Q: What does PBEsol ΔSCF on r2SCAN+rVV10 geometries give for a surface W atom (bonded to H and 10 W; level with the adsorbate-free surface's top heavy atom; one of 2 alike) beside reacted MeSH (split into CH3S (on W) and H (on W)) on bare W(110) (coverage 0.88 per nm²) (remark: its lab check passed, but had no case like this; other products may be lower)?
A: The BE(W 4f7/2) relative to the Fermi edge with single-line experimental calibration is 31.20 eV and the W 4f7/2 chemical shift referenced to the substrate's own W 4f7/2 line is -0.19 eV.